DFT results

Calculations on Sc17TaMo2TcO36 [P1] with DFT (r2SCAN) yield a ρ of 4.69 g/cm^3, a signed distance to the hull of all other phases (positive above) of 12 meV atom⁻¹ and a cohesive energy per atom of 6.90 eV/atom.
With HSEsol, we obtain for Ag15CuCd8Ge8Se32 [P-4] a ρ of 5.81 g/cm^3 and a signed distance to the hull of all other phases (positive above) of -1 meV atom⁻¹.
Calculations on Ni6NbMo2SbO17 [R3] with r2SCAN+U+rVV10 yield a ρ of 5.42 g/cm^3 and a signed distance to the hull of all other phases (positive above) of 89 meV atom⁻¹.
With DFT (r2SCAN), we obtain for LiMn2Pt5 [Cmmm] a ρ of 15.54 g/cm^3, a signed distance to the hull of all other phases (positive above) of 37 meV atom⁻¹, a cohesive energy per atom of 5.14 eV/atom and a density of states at the Fermi level of 0.44 per eV per atom.
Calculations on V3F14 [P21/c] with r2SCAN+rVV10 yield a ρ of 3.02 g/cm^3, a signed distance to the hull of all other phases (positive above) of 7 meV atom⁻¹ and a cohesive energy per atom of 4.60 eV/atom.
With r2SCAN+rVV10, we obtain for As2TeSe2 [Pnma] a ρ of 5.48 g/cm^3 and a cohesive energy per atom of 2.84 eV/atom.
Calculations on Rb2Hf4Zr2C3O6 [P21/c] with DFT (r2SCAN) yield a ρ of 7.73 g/cm^3, a signed distance to the hull of all other phases (positive above) of 52 meV atom⁻¹, a cohesive energy per atom of 6.93 eV/atom and a density of states at the Fermi level of 0.16 per eV per atom.
Calculations on Ti3GaO [Cmcm] with DFT (r2SCAN) yield a ρ of 5.67 g/cm^3, a signed distance to the hull of all other phases (positive above) of -21 meV atom⁻¹, a cohesive energy per atom of 5.40 eV/atom and a density of states at the Fermi level of 0.65 per eV per atom.
With r2SCAN+rVV10, we obtain for Ca4Zn2As2Te3 [P-3m1] a ρ of 4.69 g/cm^3, a signed distance to the hull of all other phases (positive above) of 29 meV atom⁻¹ and a cohesive energy per atom of 3.74 eV/atom.
Calculations on MnRhBi3 [Cmmm] with r2SCAN+rVV10 yield a ρ of 10.41 g/cm^3, a signed distance to the hull of all other phases (positive above) of 22 meV atom⁻¹, a cohesive energy per atom of 3.55 eV/atom and a density of states at the Fermi level of 0.38 per eV per atom.
Calculations on LiCuMgSiSe2S2 [P-421m] with DFT (r2SCAN) yield a ρ of 3.38 g/cm^3, a signed distance to the hull of all other phases (positive above) of 38 meV atom⁻¹ and a cohesive energy per atom of 3.82 eV/atom.
With r2SCAN+rVV10, we obtain for KSrIr3Si3 [P4/nmm] a ρ of 8.35 g/cm^3, a cohesive energy per atom of 5.77 eV/atom and a density of states at the Fermi level of 0.24 per eV per atom.
With DFT (r2SCAN), we obtain for LiB4 [P2/m] a ρ of 1.83 g/cm^3, a signed distance to the hull of all other phases (positive above) of 46 meV atom⁻¹, a cohesive energy per atom of 5.45 eV/atom and a density of states at the Fermi level of 0.02 per eV per atom.
With DFT (r2SCAN), we obtain for LiLuMgN2 [P3m1] a ρ of 6.80 g/cm^3, a signed distance to the hull of all other phases (positive above) of 40 meV atom⁻¹ and a cohesive energy per atom of 4.69 eV/atom.
With DFT (r2SCAN), we obtain for CsHfW2Si6N12 [P-62m] a ρ of 5.91 g/cm^3, a signed distance to the hull of all other phases (positive above) of 34 meV atom⁻¹, a cohesive energy per atom of 6.07 eV/atom and a density of states at the Fermi level of 0.14 per eV per atom.
Calculations on Ba3TiO5 [P4/mmm] with DFT (r2SCAN) yield a ρ of 5.98 g/cm^3, a signed distance to the hull of all other phases (positive above) of 21 meV atom⁻¹ and a cohesive energy per atom of 5.93 eV/atom.
Calculations on InAs (indium(III) arsenide) [Pbam] with DFT (r2SCAN) yield a ρ of 5.40 g/cm^3, a signed distance to the hull of all other phases (positive above) of 42 meV atom⁻¹ and a cohesive energy per atom of 2.98 eV/atom. Measurements on InAs (cubic -43m, F-43m) find a density of 5672 kg/m³. Measurements on InAs (zinc blende, F-43m) find a cohesive energy of 549 kJ/mol.
Calculations on CaSiP2 [I-42d] with DFT (r2SCAN) yield a ρ of 2.49 g/cm^3, a signed distance to the hull of all other phases (positive above) of 27 meV atom⁻¹ and a cohesive energy per atom of 4.18 eV/atom.
Calculations on V3W13SnBi [I4mm] with DFT (r2SCAN) yield a ρ of 15.63 g/cm^3, a cohesive energy per atom of 6.83 eV/atom and a density of states at the Fermi level of 0.376 per eV per atom.
With DFT (r2SCAN), we obtain for Ni2Pt9CuZn3Al [P4/mmm] a ρ of 15.96 g/cm^3, a signed distance to the hull of all other phases (positive above) of 34 meV atom⁻¹, a cohesive energy per atom of 4.97 eV/atom and a density of states at the Fermi level of 0.47 per eV per atom.
Calculations on LiHfPd [I4mm] with DFT (r2SCAN) yield a ρ of 9.09 g/cm^3, a signed distance to the hull of all other phases (positive above) of 40 meV atom⁻¹, a cohesive energy per atom of 4.49 eV/atom and a density of states at the Fermi level of 0.40 per eV per atom.
With DFT (r2SCAN), we obtain for Ca3CuGa2P3S [R3m] a ρ of 3.60 g/cm^3, a signed distance to the hull of all other phases (positive above) of 12 meV atom⁻¹ and a cohesive energy per atom of 4.08 eV/atom.
With DFT (r2SCAN), we obtain for TiNb4S4 [C2/m] a ρ of 5.90 g/cm^3, a signed distance to the hull of all other phases (positive above) of 24 meV atom⁻¹, a cohesive energy per atom of 5.81 eV/atom and a density of states at the Fermi level of 0.41 per eV per atom.
With DFT (r2SCAN), we obtain for stannite Cu2HgGeS4 [I-42m] a ρ of 5.52 g/cm^3, a signed distance to the hull of all other phases (positive above) of -1 meV atom⁻¹ and a cohesive energy per atom of 3.37 eV/atom. In the lab, it shows a density of 5.5339 g/cm³ (low-temperature tetragonal, calculated from X-ray cell).